Computed values

GaNb₂C MAX phase, point defect Au_Nb, 25% Au-doped
functional: PBEsol
average DOS within approximately ±0.4 eV of the Fermi level: 0.445 states/eV per atom

Sc3Pd2Cu (P-3m1)
functional: r2SCAN
average DOS within approximately ±0.4 eV of the Fermi level: 0.662 states/eV per atom

ordered In₀.₃₇₅Ga₀.₂₅Al₀.₃₇₅As (Cm), point defect V_Al (q = 0) (site 3 of 3), 48-atom host supercell, chemical potentials taken from the elemental phases
functional: PET-OMAD-S (machine-learned potential)
remark: doubtful
E_form: 2.75 eV

Ga₄CuPt₃Y₂ (C222), point defect Lu_Y, substituted fraction x = 1/6
functional: HSE12s
remark: doubtful: the cells may differ in a second way, such as a distortion that only some of them made, so their differences needn't come from the stated change
average DOS within approximately ±0.4 eV of the Fermi level: 0.421 states/eV per atom